DFT results

Within r2SCAN+rVV10, a top Zr atom (originally bonded to 6 F) carrying 3 I (the surface has 3 F fewer) on (100) crystal plane of beta-phase ZrF4, as a surface (lateral cell area of 1.54 nm²) is found to have a Bader charge of the Zr atom of 2.53 e, a total Bader charge of the ligands of -1.46 e, an outward displacement of the Zr atom of 0.10 Å, a length of the Zr atom's shortest bond to the surface of 2.06 Å and a number of the Zr atom's remaining bonds to the surface of 4.

Within r2SCAN+rVV10, a top Zr atom (originally bonded to already come out onto the surface, 6.4 Å from its site, and has 6 F) carrying 1 acac (the surface has 1 F fewer) on fluorinated (-111) surface of monoclinic ZrO2 with 18.0 F atoms per nm² (reconstructed surface, 1.33 nm² cell) (remark: includes a rearrangement of the surface; the surface has many rebuilt forms, and lower ones may exist; the surface is metastable, as it has a lower form) is found to have a Bader charge of the Zr atom of 2.79 e, a total Bader charge of the ligands of -0.47 e, an outward displacement of the Zr atom of -0.30 Å, a length of the Zr atom's shortest bond to the surface of 2.10 Å and a number of the Zr atom's remaining bonds to the surface of 3.

Within r2SCAN+rVV10, a top Zr atom (originally bonded to 6 F) carrying 1 tfac (the surface has 1 F fewer; tfac = trifluoroacetylacetonate) on (100) crystal plane of beta-phase ZrF4, as a surface (lateral cell area of 1.54 nm²) is found to have a Bader charge of the Zr atom of 2.86 e, a total Bader charge of the ligands of -0.54 e, an outward displacement of the Zr atom of 0.03 Å, a length of the Zr atom's shortest bond to the surface of 2.05 Å and a number of the Zr atom's remaining bonds to the surface of 5.